DFT results

We ran r²SCAN with HSE06 band edges on arsenic substituting for selenium in copper selenophosphate (space group Pmn2_1) (site 4b at 0.24 0.66 0.62, in the growth that favours it most) and found that its formation energy with Fermi level at valence band top (charge 0) is 1.26 eV and its formation energy with Fermi level at valence band top (charge -1) is 1.29 eV.

We ran r2SCAN meta-GGA on a dilute Ru solute in MnAl6 (space group Cmcm) (remark: it replaces Mn) and found that its heat of solution at saturation is -0.14 eV and its change of volume is 0.0 Å³ per solute atom.